DFT results

## Br at the Σ3 (111)[1-10] symmetric tilt grain boundary in bcc Mo, one solute atom per 0.69 nm²
DFT-r2SCAN results
remark: this method missed its lab check
segregation energy at the most stable site, relative to a substitutional site in bulk Mo (negative = favorable segregation): -1.45 eV

## As at the Mo(001)/TiN(001) coincidence interface, solute at the most compressed of the Mo sites, 0.79 nm² of interface per solute, matching 8:9 surface unit cells, rotated 45°, TiN at -0.7% and -0.7% strain
DFT-r2SCAN results
remark: not checked against measurements; an idealized interface, with no sites tried inside the TiN
ΔE_seg (bulk Mo substitutional reference, negative = exothermic segregation): -0.57 eV